Computed values

When a phosphorus atom occupying a silicon lattice site (site 1 of 7) in ordered Sn0.125Si0.875 [P3m1, #156] (1 in 28) is calculated with vdW-DF-cx, the density of states within about 0.4 eV of the Fermi energy is 0.160 states/eV per atom.